Computed values

[SCAN] ordered Co2Hf0.5Zr0.5Si2 in No. 123, Ge-on-Si substitution (site 2 of 2), dopant: Ge, 12.5%: mean density of states in a window of roughly ±0.4 eV centred on EF = 0.476 states/eV per atom
[rVV10] CoPd2Ni in Cmmm: net spin moment = 0.81 μB per atom